Computed values

Crystal	Space group	System	Method	Remark	Electron effective mass [electron masses]
monoclinic C₆H₆IP	P2₁/m	-	LDA	-	1.37
BaSr3O3	Imm2	-	r2SCAN	doubtful	0.34
orthorhombic SnO	Pmn2₁	-0.5% biaxial strain in the (100) plane	TASK	-	0.37
trigonal TiP₂O₆F₂	P3̄m1	-	HSE06+D3	-	1.38
cubic GaKCs₂F₆	Fm3̄m	+1% uniaxial strain along [001]	HSE06	-	0.47
monoclinic C₄H₁₀Cl₂N₁₀Zn	C2/c	at 12 GPa	r²SCAN+rVV10	doubtful	4.01
CuFeBr2I2	P1	-1% biaxial strain in the (001) plane	PBEsol	-	3.88
ZnAs2F12	P-1	-	optB88-vdW	-	0.76
Sn3Si2GeN8	Cm	at 10 GPa	r²SCAN+D3(BJ)	-	0.32
orthorhombic ordered Zn₀.₇₅Hg₀.₂₅S₀.₇₅Se₀.₂₅	Amm2	-	PBEsol+U	-	0.12
triclinic BiNa₂LaS₄	P1̄	-2% uniaxial strain along [001]	PBEsol	-	0.89
orthorhombic C₄H₅NO₃	P2₁2₁2₁	at 4 GPa	rVV10	doubtful	4.80
cyclodecasulfur (S)	C2/c	-	PBEsol+D3	-	0.67
matlockite-type BaFI	P4/nmm	-	PBEsol	-	0.46
orthorhombic Ga₂B₂N₃As	Imm2	-	HLE16	-	0.64
CsNa2Sb	R-3m	-	PBEsol	-	0.09